Simulation summary

- extra Y atom in H-free amorphous silicon oxycarbide with 9% C, charge state 0, ground-state site in each structural model, averaged over models: r2SCAN meta-GGA (remark: this method missed its lab check; the glass is a bond-switching model) distance from Y to its nearest atom 2.08 Å